Simulation summary

crystal & system & theory & remark & result \\
\hline
free-standing TiO2 in the rutile structure (P42/mnm, (100) slab, thickness = 6 cation layers) & 1:1 replacement of oxygen by NH, 3 per side in a 54 Å² (2×2) cell & r²SCAN+rVV10 & not checked against measurements; sensitive to the arrangement of H & mean bond length of NH with 2 nearest-neighbour cations at the face of lower vacuum energy 1.93 Å; average net Bader charge of NH with 2 cation neighbors at the lower-vacuum-level surface -0.99 e; mean bond length of NH2 with 2 nearest-neighbour cations at the face of lower vacuum energy 2.11 Å; average net Bader charge of NH2 with 2 cation neighbors at the lower-vacuum-level surface -0.55 e; average bond length d_avg of O coordinated to 2 metal atoms at the surface with lower E_vac 1.85 Å; average net charge from Bader partitioning for oxygen bonded to 2 cations at the surface with the lower vacuum energy level -1.09 e \\
free-standing (100) slab of polar orthorhombic (Pca21) Hf0.5Zr0.5O2 with 6 cation layers & c as the polar axis, Hf and Zr alternating plane by plane, each face of the 26 Å² slab cell carrying 1 × (NH instead of O) & r²SCAN+rVV10 & not checked against measurements & mean distance from NH to its 2 neighboring cations at the surface with negative polarization charge 2.11 Å; average Bader charge of NH coordinated to 2 cations on the negatively polarized surface -1.17 e; average bond length d_avg of O coordinated to 2 metal atoms at the surface with negative polarization charge 2.01 Å; mean Bader charge on O atoms coordinated to 2 cations on the negatively poled surface -1.28 e; average bond length d_avg of O coordinated to 3 metal atoms at the surface with negative polarization charge 2.07 Å; mean Bader charge on O atoms coordinated to 3 cations on the negatively poled surface -1.31 e \\